Calculations on a neutral cobalt vacancy in hexagonal ZrCoGe [P-62m, No. 189] with r²SCAN yield a vacancy-induced change in total magnetic moment of 0.82 Bohr magnetons.